{"formula": "rhombohedral Hf2AsTe2", "sg": "R-3m", "xc": "r2SCAN+rVV10", "volume per atom [Å^3/atom]": 26}
{"formula": "hexagonal ErHgTl", "sg": "P63mc", "xc": "r2SCAN", "intrinsic resistivity at 300 K [μΩ-cm]": 43}
{"formula": "orthorhombic Al2O2Se", "sg": "Cmc21", "xc": "r2SCAN+rVV10", "net magnetic moment μ [μ_B/atom]": 0.0}
{"formula": "hexagonal Si3B3O9N", "sg": "P-6c2", "xc": "r2SCAN", "mass per unit volume [g/cm³]": 2.54, "energy relative to competing phases [meV atom⁻¹]": 88, "cohesive energy of the solid [eV per atom]": 6.51}
{"formula": "α-WB", "xc": "r2SCAN", "r.m.s. velocity on the Fermi surface [10⁵ m/s]": 7.04, "ω_p (E ∥ a) [eV]": 6.31, "Drude plasma frequency for E ∥ b [eV]": 6.31, "c-axis plasma frequency [eV]": 4.97}
{"formula": "tetragonal HgTaO3", "sg": "P41212", "xc": "PBEsol", "formation energy from the elements [eV per atom]": -2.1}
{"formula": "Ta2NbMoCN3", "sg": "P3m1", "xc": "r2SCAN", "formation energy from the elements [eV per atom]": -1.0}
{"formula": "hexagonal MgPtSn", "sg": "P63mc", "xc": "r2SCAN, from the optical spectrum", "intraband plasma frequency [eV]": 6.71}
{"formula": "tetragonal PbSi2O6", "sg": "P42/mnm", "xc": "ensemble Monte Carlo (on r2SCAN's valleys corrected by HSE06)", "average electron transit velocity for the first 50 nm traveled in a 100 kV/cm field [10⁷ cm/s]": 1.12, "electron drift velocity under an applied field of 100 kV/cm [10⁷ cm/s]": 1.19}
{"formula": "monoclinic NaCaTi2W2Co4GeAs5", "sg": "Pm", "xc": "r2SCAN", "formation energy from the elements [eV per atom]": -0.5}
{"formula": "rhombohedral Si(BO3)F", "sg": "R3", "xc": "HSE06", "calculated smallest valence-to-conduction band separation at the same k-point [eV]": 8.27}
{"formula": "hexagonal La2O3", "sg": "P-3m1", "xc": "HSE06", "formation energy from the elements [eV per atom]": -3.5, "experiment": "formation enthalpy = -3.718 eV/atom (hexagonal, 298.15 K)"}
{"formula": "rhombohedral Hf4Ta2C5", "sg": "R-3m", "xc": "Meep, on r2SCAN+D4", "wire-grid polarizer extinction ratio at 248 nm [dB]": 36.2, "WGP transmittance at 248 nm [%]": 43}
{"formula": "tetragonal CdIn", "sg": "P4/nmm", "xc": "r2SCAN+rVV10, from the Fermi surface", "mean intraband plasma frequency [eV]": 8.97}
{"formula": "rhombohedral Be2SiO4", "sg": "R-3", "case": "temperature: 300, grain: 1000", "xc": "r2SCAN", "LTC in the direction of easiest heat flow at 300 K from the phonon Boltzmann equation at the r2SCAN level [W/mK]": 80.95, "Tr(κ_L)/3 of the isotopically pure material at 300 K (BTE, r2SCAN functional) [W/mK]": 60.98, "four-phonon (4ph) share of scattering among the phonons responsible for heat transport at 300 K from the Peierls–Boltzmann equation in r2SCAN [%]": 2.7, "phonon mean free path at which the normalized cumulative κ_L reaches 0.5 (BTE with r2SCAN, T = 300 K) [nm]": 167.6, "a-axis lattice thermal conductivity at 300 K (r2SCAN, phonon BTE) [W/mK]": 50.23, "phonon thermal conductivity along b at 300 K from r²SCAN Boltzmann transport calculations [W/mK]": 50.23}
{"formula": "tetragonal Be5Se4S", "sg": "I-4m2", "case": "temperature: 300", "xc": "r2SCAN+rVV10", "LTC in the direction of easiest heat flow at 300 K from the phonon Boltzmann equation at the r2SCAN level [W/mK]": 75.74, "Tr(κ_L)/3 of the isotopically pure material at 300 K (BTE, r2SCAN functional) [W/mK]": 99.03, "four-phonon (4ph) share of scattering among the phonons responsible for heat transport at 300 K from the Peierls–Boltzmann equation in r2SCAN [%]": 5.3, "phonon mean free path at which the normalized cumulative κ_L reaches 0.5 (BTE with r2SCAN, T = 300 K) [nm]": 143.3, "a-axis lattice thermal conductivity at 300 K (r2SCAN, phonon BTE) [W/mK]": 75.74, "phonon thermal conductivity along b at 300 K from r²SCAN Boltzmann transport calculations [W/mK]": 75.74}